Simulation summary

At the r2SCAN meta-GGA level, yttrium aluminum rhodium fluoride (Y2AlRh2F15) [#167] shows a density ρ of 4.28 g/cc, an E_hull (compound itself excluded from the hull) of 49 meV atom⁻¹ and an E_coh of 5.04 eV per atom.

At the r2SCAN+U level, magnesium iron oxide (MgFe2O3) [#2] shows a density ρ of 5.11 g/cc and an E_hull (compound itself excluded from the hull) of 17 meV atom⁻¹.

According to r2SCAN meta-GGA, Mg11Zn4InS16 [I-42m] has a density ρ of 2.69 g/cc and an E_coh of 3.69 eV per atom.

At the r2SCAN+rVV10 level, barium lanthanum antimonide (Ba5La3Sb6) [#4] shows a density ρ of 5.84 g/cc, an E_hull (compound itself excluded from the hull) of 30 meV atom⁻¹, an E_coh of 4.26 eV per atom and a density of states at the Fermi level of 0.64 per eV per atom.

According to r2SCAN meta-GGA, strontium neodymium gallium oxide (SrNdGaO4) [#33] has a density ρ of 6.59 g/cc and an E_hull (compound itself excluded from the hull) of 14 meV atom⁻¹.

According to r2SCAN meta-GGA, the Li-Mg-Pd compound Li2MgPd2 [#166] has a density ρ of 5.59 g/cc, an E_hull (compound itself excluded from the hull) of 44 meV atom⁻¹, an E_coh of 3.06 eV per atom and a density of states at the Fermi level of 0.27 per eV per atom.

At the r2SCAN+U level, MnV2O6 [C2/c] shows a density ρ of 3.32 g/cc and an E_hull (compound itself excluded from the hull) of -17 meV atom⁻¹.

According to r2SCAN meta-GGA, the Ta-Os-Ir compound TaOsIr2 [#123] has a density ρ of 21.17 g/cc, an E_hull (compound itself excluded from the hull) of 0 meV atom⁻¹, an E_coh of 8.15 eV per atom and a density of states at the Fermi level of 0.55 per eV per atom.